Computed values

Task: estimate the r2SCAN-D4//ωB97X-D3(BJ) result for the gas-phase dissociative ionization e⁻ + SnMe2(OH) → SnMe(OH)⁺ + CH3 + 2 e⁻ (remark: not checked against measurements).
Answer: thermochemical threshold energy at 0 K 9.27 eV

Q: What does r2SCAN-D4//ωB97X-D3(BJ) give for the ionizing collision of an electron with a free NHCl<sub>2</sub> molecule producing NCl<sub>2</sub> + H⁺ + 2e (remark: not checked against measurements)?
A: The thermochemical threshold energy at 0 K is 16.67 eV.

Q: What does ωB97M-V//ωB97X-D3(BJ) give for the electron-attachment-induced cleavage of vapor-phase RhCl2Br into neutral RhCl2 and the atomic bromine anion (remark: not checked against measurements; a ground state's spin is unsure)?
A: The thermochemical threshold energy at 0 K is -1.81 eV.

Task: estimate the r2SCAN-D4//ωB97X-D3(BJ) result for the gas-phase dissociative ionization e⁻ + YH(OMe)2 → Y(OMe)2 + H⁺ + 2 e⁻ (remark: not checked against measurements).
Answer: thermochemical threshold energy at 0 K 16.41 eV

Q: What does ωB97M-V//ωB97X-D3(BJ) give for InCl(AsH<sub>3</sub>)⁻ formation by electron attachment to gas-phase InCl<sub>2</sub>(AsH<sub>3</sub>) with loss of a neutral chlorine atom (remark: not checked against measurements)?
A: The thermochemical threshold energy at 0 K is 1.64 eV.

Q: What does B2GP-PLYP-D3(BJ)//ωB97X-D3(BJ) give for the gas-phase dissociative ionization e⁻ + MnMe(CO)2 → Mn(CO)2 + CH3⁺ + 2 e⁻ (remark: not checked against measurements; spin-contaminated)?
A: The thermochemical threshold energy at 0 K is 11.55 eV.

Q: What does ωB97M-V//ωB97X-D3(BJ) give for the gas-phase dissociative ionization e⁻ + IrCp(CO)(NCMe) → IrCp(NCMe)⁺ + CO + 2 e⁻ (NCMe: acetonitrile) (remark: not checked against measurements; far from the other functionals)?
A: The thermochemical threshold energy at 0 K is 8.19 eV.

Task: estimate the CCSD(T)//ωB97X-D3(BJ) result for IrF<sub>4</sub>⁻ formation by electron attachment to gas-phase IrF<sub>5</sub> with loss of a neutral fluorine atom (remark: not checked against measurements).
Answer: thermochemical threshold energy at 0 K -2.46 eV

Q: What does CCSD(T)//ωB97X-D3(BJ) give for the gas-phase dissociative electron attachment e⁻ + iBu → CH3CH(CH)CH3⁻ + H (parent molecule: isobutyl radical) (remark: not checked against measurements)?
A: The thermochemical threshold energy at 0 K is 3.96 eV.

Task: estimate the PBE0-D3(BJ)//ωB97X-D3(BJ) result for PO<sub>2</sub>⁻ formation by electron attachment to gas-phase PO<sub>2</sub>Cl with loss of a neutral chlorine atom (remark: not checked against measurements).
Answer: thermochemical threshold energy at 0 K 0.25 eV

Q: What does r2SCAN-D4//ωB97X-D3(BJ) give for the gas-phase dissociative electron attachment e⁻ + SOF3 → SF3 + O⁻ (remark: not checked against measurements)?
A: The thermochemical threshold energy at 0 K is 2.73 eV.

Task: estimate the r2SCAN-D4//ωB97X-D3(BJ) result for the gas-phase electron-impact dissociative ionization ScI + e⁻ → Sc⁺ + I + 2e⁻ (remark: not checked against measurements; includes a large, rough spin-orbit shift; a ground state's spin is unsure; an electronic state is unsure).
Answer: thermochemical threshold energy at 0 K 9.68 eV

Task: estimate the CCSD(T)//ωB97X-D3(BJ) result for the gas-phase dissociative electron attachment e⁻ + NHiPr → iPr + NH⁻ (parent molecule: isopropylaminyl radical) (remark: not checked against measurements).
Answer: thermochemical threshold energy at 0 K 2.97 eV

Q: What does ωB97M-V//ωB97X-D3(BJ) give for the gas-phase dissociative electron attachment e⁻ + CHFCl → CFCl⁻ + H (remark: not checked against measurements)?
A: The thermochemical threshold energy at 0 K is 2.17 eV.

Q: What does CCSD(T)//ωB97X-D3(BJ) give for the gas-phase ion-pair formation e⁻ + Ga(vinyl) → Ga⁺ + C2H3⁻ + e⁻ (remark: not checked against measurements)?
A: The thermochemical threshold energy at 0 K is 8.36 eV.

Q: What does r2SCAN-D4//ωB97X-D3(BJ) give for the gas-phase dissociative electron attachment e⁻ + GaMe(NH2)2 → GaMe(NH2)⁻ + NH2 (remark: not checked against measurements)?
A: The thermochemical threshold energy at 0 K is 2.57 eV.